3C-SiC in F-43m, no. 216, Y_{Si} defect, defect charge +1, spin moment 2 μ_B, concentration 1·10²⁰ cm⁻³, neglecting scattering by free electrons and holes | HSE06 (partly with r2SCAN force constants) + T-matrix and Boltzmann transport (remark: the same calculation in r2SCAN missed its lab check on dopants that give free carriers; leaves out scattering by the defect's spin or reorientation; from a small supercell, whose images affect the defect strongly) | mean rate of pure mass-difference scattering of phonons by defects at 2 THz 0.37 ns⁻¹ | mean rate of pure mass-difference scattering of phonons by defects at 3 THz 2.5 ns⁻¹ | mean rate of pure mass-difference scattering of phonons by defects at 4 THz 13 ns⁻¹ | mean rate of pure mass-difference scattering of phonons by defects at 6 THz 260 ns⁻¹ | mean rate of pure mass-difference scattering of phonons by defects at 8 THz 100 ns⁻¹ | mean rate of pure mass-difference scattering of phonons by defects at 12 THz 55 ns⁻¹
Rh(111) with a terrace F density of 1.0 per nm², etch step *RhF3 + *F → RhF4(g) (the Rh is an adatom, and takes F from the terrace), 0.99 nm² surface cell | rev-vdW-DF2//r2SCAN+rVV10 (remark: not checked against measurements; its electronic state is in doubt; r2SCAN+rVV10's magnetism here may be an artefact; the open-shell product is less sure) | ΔE_des of the gaseous product 3.75 eV | desorption energy of the gaseous product from its lowest adsorbed form found 3.93 eV
Ga₂O₃ with an amorphous structure, O atom (bonded to 3 Ga at 1.82 to 1.91 Å), defect-free quenched configuration #6 | LAK on r2SCAN geometries (remark: such values missed their lab check; a learned potential made the glass) | nuclear quadrupole coupling constant C_Q of ¹⁷O 5.04 MHz
Ti₅Si₃ in P6₃/mcm, no. 193, randomly distributed Si vacancies, defect concentration 17% on the Si sublattice, 6.2 per 100 sites overall, FM starting configuration | PBEsol (remark: relaxed without spin) | typical Si–Si NN distance 2.93 Å | typical nearest-neighbor distance from Si to Ti 2.52 Å | typical Ti–Ti NN distance 2.93 Å
CdSe in F-43m, in shear on (111) along [11-2], other stresses relaxed | r2SCAN | elastic strain energy per atom at a shear strain of 1.4% 0.2 meV atom⁻¹ | elastic strain energy per atom at a shear strain of 3.5% 1.1 meV atom⁻¹ | elastic strain energy per atom at a shear strain of 7% 4.4 meV atom⁻¹ | elastic strain energy per atom at a shear strain of 10.5% 9.4 meV atom⁻¹ | elastic strain energy per atom at a shear strain of 14% 15.9 meV atom⁻¹ | elastic strain energy per atom at a shear strain of 17.5% 23.8 meV atom⁻¹
O on N's site with added H near the interface of Si3N4 on the polar faces of Al0.25Ga0.75N, 4.1 Å from interface 1 on the Al₀.₂₅Ga₀.₇₅N side, metal-face Al₀.₂₅Ga₀.₇₅N(0001) in contact with Si₃N₄ | HSE06 (remark: one site in one model) | total spin magnetisation in charge state +1 1 μ_B | maximum on-site spin moment from Hirshfeld partitioning, on Ga, charge state +1 0.29 μ_B
BaTiO₃ in the perovskite structure with 1 H_i and 1 Ti-site Ga per 8 f.u., most stable configuration found, fully relaxed, P1 symmetry, pseudocubic a ≤ b ≤ c | PBEsol on r2SCAN+rVV10 geometries (remark: not checked against measurements) | ⟨Z*_aa⟩ of Ba 2.77 e | ⟨Z*_bb⟩ of Ba 2.77 e | mean Z*_cc(Ba) 2.86 e | ⟨Z*_aa⟩ of Ti 6.54 e | ⟨Z*_bb⟩ of Ti 5.92 e | mean Z*_cc(Ti) 5.68 e
AlSc in Pm-3m, no. 221, free-standing [110] NW (diameter 0.64 nm), 8 atoms per unit cell, composition Al₄Sc₄, T = 300 K, transport along the wire axis | RPBE on rescaled r2SCAN geometries (remark: not checked against measurements) | conductance in the ballistic limit 4.38 G₀ | Sharvin conductance per unit area 1.03 ×10¹⁵ S/m² | area-normalized ballistic conductance relative to bulk 2.66 | conductivity relative to bulk at the same constant relaxation time 2.21 | G↑/(G↑ + G↓) in the ballistic limit (↑ = majority spin) 43 %
amorphous HfOF₂ model, ligand transfer F* + BCl3 → Cl* + BFCl2, which hands Cl to a top Hf atom (originally bonded to 6 F), 1.39 nm² surface cell | HSE06-D3(BJ)//r2SCAN+rVV10 (remark: not checked against measurements; one site of one small amorphous model) | E_ads before reaction (negative = bound) -0.70 eV | energy of reaction between the separated reactants and the separated products -0.37 eV | reaction energy to the adsorbed products, referenced to the separated reactants, excluding desorption -0.73 eV | ΔE_des of the gaseous product 0.36 eV
amorphous In-Ga-Zn oxide (In:Ga:Zn = 1:3:2), O atom (bonded to 3 Ga at 1.82 to 1.91 Å), defect-free, quenched sample 8 | LAK on r2SCAN geometries (remark: such values missed their lab check; a learned potential made the glass) | nuclear quadrupole coupling constant C_Q of ¹⁷O 5.20 MHz
homogeneous gas reaction in which IrCl(CO)₃ and Si₂H₆ swap ligands to yield IrH(CO)₃ and SiH₃SiH₂Cl | r2SCAN-D4//ωB97X-D3(BJ) (remark: not checked against measurements) | 298 K enthalpy of the transition structure for elementary step 2 of 2 on the singlet PES relative to infinitely separated reactants 30.8 kJ mol⁻¹
diffusion of the pair of substitutional As and a vacancy on Si sites along the (114)[1-10] symmetric tilt grain boundary in C11b MoSi2 | PBEsol (remark: not checked against measurements) | E_seg relative to the same defect in bulk MoSi₂ (negative = bound) -2.47 eV
Rh on Ta's site in amorphous TaN, mean over sites | PBEsol on r2SCAN geometries (remark: not checked against measurements; a learned potential made the glass; only 1 site gave a value; sites were chosen for an easy hop of the host's atom) | activation energy of the vacancy hop relative to that of Ta itself (difference in barriers minus vacancy binding) -1.00 eV
alpha-quartz SiO₂ in P3₂21, no. 154, S_{O}-V_{Si} complex, lowest formation energy configuration for each q | HSE06 (remark: not checked against measurements) | algebraically smallest eigenvalue of P_ij, the elastic dipole tensor, in the +2 charge state with E_F at the valence-band edge (positive if the crystal expands) -7.5 eV | intermediate principal value of the elastic dipole tensor (positive = expansive) for charge state +2, Fermi level at the VBM -3.3 eV | highest elastic dipole principal value for the defect with charge +2, Fermi level at the top of the valence band (expansion positive) 2.5 eV
reduction half-reaction [WO₂F(OH)(H₂O)₂] + H⁺ + e⁻ ⇌ [WOF(OH)₂(H₂O)₂] in aqueous solution | ωB97M-V/SMD//B3LYP-D4 with 12 explicit outer waters (remark: the method's mean absolute error on like measurements is 0.19 V) | standard reduction potential E° versus the standard hydrogen electrode -0.26 V
gaseous P(O)H, name: hydridooxophosphorus | binary-encounter-Bethe (BEB) theory on Hartree-Fock orbitals with an ωB97M-V threshold (remark: this method missed its lab check) | peak electron-impact TICS 4.83 Å²